Calculated properties

formula  symmetry  system  functional  remark  result
ordered PbSe0.25Te0.75  Pmmm, no. 47  gallium atom occupying a lead lattice site (GaPb) (site 2 of 3), 1 in 16  MACE-MPA-0 (machine-learned potential)  -  energy of substitution 0.59 eV
PdNi  P3m1, no. 156  (11-20) surface, 7.9 Å film  hybrid DFT (HSE06)  doubtful: the run may have ended in a false, metastable or unconverged electronic or spin state  mean density of states in a window of roughly ±0.2 eV centred on EF 0.291 states/eV per atom; near-EF spin polarization -0.98 %; maximum local spin moment 1.280 μB
LaScPt2Zn  I-4m2  (100) surface, 8.1 Å film  DFT (PBEsol)  -  workfunction 3.49 eV
Zr3PdNi3As4  Pm, no. 6  -  HISS  -  mean density of states in a window of roughly ±0.4 eV centred on EF 0.162 states/eV per atom
Mo2Pd3  I4/mmm  (101) surface, 8.1 Å film  vdW-DF3-opt2  -  workfunction 4.82 eV
Ba2Cu4SnGe3  P-4m2, no. 115  neutral copper antisite on the germanium site (CuGe) (4-fold site), 30-atom cell, from the pure elements  hybrid DFT (HSE06)  doubtful: it includes the strain energy of another functional's geometry  defect formation enthalpy ΔHf 0.38 eV
Fr2TeS2  Cmc2_1, no. 36  (110) surface, 19.2 Å film  r2SCAN+rVV10  -  electron affinity 1.93 eV
TaRh6Pt5  Cmmm, no. 65  (010) surface, 11.6 Å film  DFT-LDA  doubtful: it includes the strain energy of another functional's geometry  surface energy σ 2.71 J m⁻²
SnGe14C  P3m1, no. 156  -  HSE12s  -  mean density of states in a window of roughly ±0.4 eV centred on EF 0.049 states/eV per atom
HoFe3BC  P6_3/mmc, no. 194  -  hybrid DFT (HSE06)  -  theoretical energy band gap 0.00 eV
Sc4ZrNi5  P4/mmm  -  DFT (PBEsol)  without LO-TO splitting  highest optical phonon frequency at Γ 263 cm^-1
Li2UMo2O10  P-1  neutral O vacancy (site 4 of 5), 30-atom cell, from the pure elements  hybrid DFT (HSE06)  doubtful: it includes the strain energy of another functional's geometry  defect formation enthalpy ΔHf 4.77 eV
ScWN3  P2_1/m, no. 11  -  DFT (r2SCAN)  -  enthalpy of formation -1.17 eV/atom
Ba3Ge4  Immm, no. 71  (010) surface, 7.5 Å film  hybrid DFT (HSE06)  -  mean density of states in a window of roughly ±0.2 eV centred on EF 0.403 states/eV per atom
Fe2Al  I4/mmm, no. 139  (100) surface, 4.3 Å film  hybrid DFT (HSE06)  -  workfunction 3.74 eV
Pt3Pd2Cu  P-3m1, no. 164  (10-10) surface, 4.7 Å film  DFT-LDA  doubtful: it includes the strain energy of another functional's geometry  surface energy σ 2.41 J m⁻²
YSc4Pd5  P4/mmm  (101) surface, 6.5 Å film  DFT (r2SCAN)  -  avg. NN distance rNN 2.692 Å; film thickness (nucleus to nucleus) 5.335 Å; shortest interatomic distance 2.596 Å
PtNi3CuAl3  P4mm, no. 99  iron atom occupying a platinum lattice site (FePt), 1 in 4  DFT (PBEsol)  -  energy of substitution 1.46 eV
Br4I3Cl  Imm2  -  PBEsol+D3(BJ)  -  average electron effective mass 0.82 m₀
W3VS7Se  P3m1, no. 156  antimony atom occupying a selenium lattice site (Sb_Se), 1 in 4  rVV10  -  mean density of states in a window of roughly ±0.4 eV centred on EF 0.258 states/eV per atom; near-EF spin polarization -18.21 %; total spin moment ms of the cell 3.03 μB; maximum local spin moment 0.744 μB
Rb2CdCl2Br2  I4/mmm  (100) surface, 10.4 Å film  DFT (r2SCAN)  -  electron affinity 2.90 eV
Rh2CoAl4  P4/mmm, no. 123  -  MS0  -  mean density of states in a window of roughly ±0.4 eV centred on EF 0.405 states/eV per atom
ScZrPSe  R3m, no. 160  neutral phosphorus antisite on the selenium site (PSe), 52-atom cell, from the pure elements  PET-OMat-S (machine-learned potential)  -  defect formation enthalpy ΔHf 0.45 eV
Pd8InAl2  C2/m  -  DFT (r2SCAN)  -  shortest interatomic distance 2.499 Å
V3CrRh20  Fmm2, no. 42  -  r2SCAN+rVV10  -  mean atomic volume 13.4 Å³/atom
KNaGe2As2  -  (11-20)-oriented slab, about 8 Å thick, with In for the outermost Na  DFT (PBEsol)  -  avg. NN distance rNN 2.669 Å; thickness between the outermost atoms 7.302 Å; distance from a substituent to the closest unsubstituted atom of the slab 2.770 Å
Cd2HgSe3  P21  neutral Se vacancy (site 2 of 3), 24-atom cell  hybrid DFT (HSE06)  -  theoretical max. energy gap near EF 1.632 eV; theoretical energy gap between occupied and unoccupied states 1.632 eV
Pd3NiSb8  R-3, no. 148  neutral interstitial antimony (Sb_i), 24-atom cell, from the pure elements  r2SCAN+SOC  doubtful: it includes the strain energy of another functional's geometry  defect formation enthalpy ΔHf 2.58 eV
Ba3ZnN2O  P4/mmm, no. 123  (110) surface, 11.5 Å film  DFT (r2SCAN)  -  electron affinity 1.67 eV
CsZnInCl6  P312, no. 149  (11-20) surface, 9.7 Å film  HSEsol  -  theoretical energy band gap 4.87 eV
Hf2CuGa  Fm-3m, no. 225  -  DFT-LDA  doubtful: it includes the strain energy of another functional's geometry  enthalpy of formation -0.29 eV/atom
cubic zirconium vanadate  Pa-3, no. 205  arsenic atom occupying an oxygen lattice site (As_O) (next to 1 V), 1 in 28  r2SCAN+D3(BJ)-ATM  -  total spin moment ms of the cell 1 μB; maximum local spin moment 0.386 μB